Computed values

| crystal | space group | case | theory | result |
|---|---|---|---|---|
| Li2NiGa2 | R-3m | - | DFT (r2SCAN) | density 5.43 g/cm³; E_compound − E_competing phases -18 meV atom⁻¹; crystal binding energy relative to isolated atoms 3.07 eV/atom; density of states at the Fermi level 0.28 per eV per atom |
| Rh5Be4Ge | C2/m | ion: Be, by: vacancy, directions: 1 | a learned potential (on structures that it relaxed and DFT didn't) | Be vacancy migration barrier from a machine-learned potential 1.66 eV |
| BaYAgS3 | C2/m | - | r²SCAN+rVV10 | enthalpy of formation -1.91 eV/atom |
| chlorosilane (SiH3Cl) | Cmc21 | - | r²SCAN+rVV10 | enthalpy of formation -0.39 eV/atom |